Calculated properties

rev-vdW-DF2//r2SCAN+rVV10 run on Ge(100)-(2×1) whose dimer atoms each bear one H, after 3.1 O per nm² have adsorbed, removal of one surface atom as GeO(g), 1.28 nm² cell (remark: not checked against measurements; a rebuilt layer, which a real surface needn't reach; an upper bound) finished: energy of removal at the most favourable site found, using surface ligands where any are needed = 3.41 eV
rev-vdW-DF2//r2SCAN+rVV10 run on (010) face of orthorhombic NiSi (Pnma, b shortest), initially bare, with oxygen adsorbed at an areal density of 7.1 atoms nm⁻², removal of one surface atom as NiO(g), 1.13 nm² cell (remark: not checked against measurements; a rebuilt layer, which a real surface needn't reach; an upper bound; the starting surface has a lower form) finished: energy of removal at the most favourable site found, using surface ligands where any are needed = 8.08 eV
r2SCAN+rVV10 run on initially bare Rh(100), after adsorbing 3.5 F per nm², removal of one surface atom as RhF3(g), 1.15 nm² cell (remark: not checked against measurements; an upper bound; its electronic state is in doubt) finished: energy of removal at the most favourable site found, using surface ligands where any are needed = 6.43 eV
HSE06//r2SCAN+rVV10 run on hydroxylated α-Al2O3(1-102), with 4.1 terminal OH and 4.1 bridging OH per nm², after adsorbing 4.9 HCl per nm², removal of one surface atom as AlCl3(g), 1.22 nm² cell (remark: not checked against measurements; an upper bound; the starting surface has a lower form) finished: energy of removal at the most favourable site found, using surface ligands where any are needed = 3.26 eV
HSE06//r2SCAN+rVV10 run on reconstructed SrO-terminated tetragonal SrTiO3(001) after hydroxylation, with bridging OH on two Sr and lattice OH, carrying 1.7 adsorbed HCl per nm², removal of one surface atom as H2O(g), 1.21 nm² cell (remark: not checked against measurements; a rebuilt layer, which a real surface needn't reach; an upper bound) finished: energy of removal at the most favourable site found, using surface ligands where any are needed = 0.74 eV
RPBE//r2SCAN+rVV10 run on F-covered Ru(10-10) at a coverage of 13.1 F atoms/nm², starting from the clean surface, removal of one surface atom as Ru(g), 0.92 nm² cell (remark: not checked against measurements; an upper bound; r2SCAN+rVV10's magnetism here may be an artefact) finished: energy of removal at the most favourable site found, using surface ligands where any are needed = 5.34 eV
rev-vdW-DF2//r2SCAN+rVV10 run on initially clean monoclinic HfO2(-111) with 6.9 O per nm² each replaced by 2 Br, removal of one surface atom as HfBr4(g), 1.31 nm² cell (remark: not checked against measurements; a rebuilt layer, which a real surface needn't reach; an upper bound) finished: energy of removal at the most favourable site found, using surface ligands where any are needed = 0.34 eV
rev-vdW-DF2//r2SCAN+rVV10 run on AlN(0001), with three F for every four top Al atoms, after replacing 4.0 N per nm² by 3 F each, removal of one surface atom as AlF3(g), 1.00 nm² cell (remark: not checked against measurements; a rebuilt layer, which a real surface needn't reach; an upper bound; the polar slab has an unscreened field) finished: energy of removal at the most favourable site found, using surface ligands where any are needed = 2.65 eV